DFT results

With rev-vdW-DF2, we obtain for F adatom on a freestanding 2H-WSe₂ monolayer a most stable charge with Fermi level in mid gap of -1 e.